DFT results

Compound  Symmetry  Case  Method  Result
BiCd2O2(PO4)  P212121  -  r2SCAN meta-GGA  net magnetic moment 0.0 μB/atom
LiYTe2  R-3m  -  r2SCAN+rVV10  volume 29 Å³/atom
Ba₂PtAg  Pmn2₁, #31  (0 0 1) surface plane  r2SCAN meta-GGA  surface energy 0.4 J/m2
MgF₂  P-31m, #162  (2-1-12) surface plane  r2SCAN meta-GGA  surface energy 0.8 J/m2
PtCdSi  P4/nmm  (101) surface  PET-MAD  transition-state energy for splitting H2 by a learned potential, which relaxed the structures 0.58 eV; energy of H2's fragments side by side by a learned potential, which relaxed the structures 0.03 eV
Li2PtAl  F-43m  -  r2SCAN meta-GGA  density 7.21 g/cm³; energy above competing phases -18 meV/atom; cohesive energy 3.83 eV/atom; states at Fermi level 0.33 per eV per atom
SrIrO₃ on AO-terminated BaZrO₃ under +0% strain  -  -  PBEsol slabs in finite fields  capacitor's equivalent oxide thickness 2.85 Å
Re₃Ge₃As₄  Im-3m, #229  (2 1 1) surface plane, alt. termination  r2SCAN meta-GGA  surface energy 1.4 J/m2